Computed values

[DFT (r2SCAN)] YH3 (P-3c1): second-order elastic constant C11 = 191 GPa, second-order elastic constant C12 = 54.0 GPa, second-order elastic constant C13 = 19.9 GPa, second-order elastic constant C33 = 174 GPa, second-order elastic constant C44 = 40.3 GPa, second-order elastic constant C14 = -1.5 GPa
[DFT (r2SCAN)] hexagonal La-Pd-Al compound LaPd3Al2 (#191): bare plasma frequency ωpl = 5.20 eV, √⟨v_F²⟩ = 6.16 ×10⁵ m/s, ρ·λ = 12.0 ×10⁻¹⁶ Ω m², lowest plasma frequency ωp = 3.69 eV, ωp,max = 7.33 eV, electrical resistivity times electron mean free path (ρ·λ) for transport along the best axis = 6.78 ×10⁻¹⁶ Ω m²
[DFT (r2SCAN)] hexagonal Nb4CP2 (#189): N(EF) = 0.51 per eV per atom
[DFT (r2SCAN)] orthorhombic UO3 (uranyl oxide) (#19): bulk-to-shear modulus ratio = 1.78, longitudinal wave speed cL = 4.18 km s⁻¹, transverse sound velocity = 2.37 km s⁻¹, mean sound velocity vm = 2.63 km s⁻¹, Debye characteristic temperature = 329 K, minimum phonon thermal conductivity = 0.88 W/m-K
[r2SCAN+rVV10 shifted to the HSE06 gap] monoclinic C7H2AgI3O2 (#14): n(0) = 2.02, high-frequency relative permittivity = 4.07, 589 nm refractive index = 2.09, Δn (long-wavelength limit) = 0.187, birefringence Δn at 589 nm = 0.213, Abbe's number = 18
[DFT (r2SCAN)] monoclinic lanthanum gold oxide (La4AuO7) (#12): real part of the dielectric function at 633 nm = 4.0, imaginary relative permittivity (2nk) at 633 nm = 0.10
[DFT (r2SCAN)] RaSr2(PO4)2 (R-3m): ΔE_hull = 29 meV atom⁻¹, cohesive energy = 5.76 eV/atom, mass density = 5.51 g/cc, SOC-corrected formation energy = -3.103 eV/atom
[r2SCAN+rVV10] triclinic TaP4S5Cl5 (#2): shortest P–S distance = 1.99 angstrom, shortest Ta–Cl distance = 2.28 angstrom
[r2SCAN+rVV10 shifted to the HSE06 gap] Tl2CeCl6 (P21/c): theoretical E_onset − Eg = 0.22 eV, lowest photon energy with direct absorption coefficient α_dir ≥ 10 μm⁻¹ = 3.53 eV, linear absorption coefficient (direct transitions, 589 nm) = 0.00 per μm, ideal solar cell efficiency for a 0.5 μm thick absorber with direct absorption only = 7.3 %
[DFT (r2SCAN)] monoclinic W-Ni-Rh compound WNi3Rh (#11): real part of the dielectric function at 633 nm = 6.0, imaginary relative permittivity (2nk) at 633 nm = 36
[DFT (r2SCAN)] rhombohedral zirconium nitride (Zr3N2) (#166): shortest Zr–N distance = 2.29 angstrom
[r2SCAN+rVV10] DyBiBr6 (C2): electron m* at 2° relative to [101] = 1.1 m₀, electron mass parallel to the b-axis = 3.1 m₀, electron m* at 5° relative to [10−1] = 4.9 m₀
[DFT (r2SCAN)] hexagonal titanium manganese gallium carbide (TiMn2GaC2) (#194): L* = 78, a* coordinate in CIELAB color space = 0.00, b* (CIELAB color) = 2, metric chroma C*ab = 2
[r2SCAN+SOC] monoclinic K6SI2Cl2 (#12): split-off energy Δso = 0.059 eV, valence-band spin splitting = 0.00 meV, spin-splitting parameter α of the valence band = 0.00 eV Å, conduction-band spin splitting = 0.00 meV, spin-splitting coefficient α for conduction electrons = 0.00 eV Å
[DFT (r2SCAN)] Sr2CaPt4Ge3 (P-4m2): average Sr Bader charge = 1.43 e, average Ca Bader charge = 1.30 e, average Pt Bader charge = -1.12 e, average Ge Bader charge = 0.11 e
[DFT (r2SCAN)] La9In2Sn (P4/mmm): N(EF) = 1.12 per eV per atom